Calculated properties

Calculations on monoclinic In2GeSiO7 (Cm) with PBE0@PBE yield a computed E_g (direct) of 5.033 eV.
Calculations on Ca2InTaO6 (P4/mmm) with rev-vdW-DF2 yield a computed E_g (direct) of 2.745 eV.
Calculations on rhombohedral BiSbS3 (R3m) with r2SCAN0 yield a computed E_g (direct) of 1.544 eV.
With SCAN, we obtain for monoclinic Ta2LuYO8 (P2) ((010) biaxial strain, ε = -1.2%) a computed E_g (direct) of 4.884 eV.
Calculations on tetragonal stannic oxide (I4/m) with PBE+D3(BJ) yield a computed E_g (direct) of 1.894 eV. Measurements on SnO2 (P42/mnm) find a band gap of 3.7 eV (n-type).
Calculations on monoclinic Mg10SSe8Te (Cm) with GGA-PBEsol yield a computed E_g (direct) of 1.804 eV.
Calculations on monoclinic BaSbCl (Cc) (ε_[010] = +1.5%, uniaxial) with GGA-PBEsol (remark: doubtful: the gap is so narrow that the bands may be crossed or inverted) yield a computed E_g (direct) of 0.338 eV.
Calculations on rhombohedral ordered WSe0.25S1.75 (R3m) ((0001) biaxial strain, ε = +1%) with HSE06@PBE yield a computed E_g (direct) of 2.135 eV.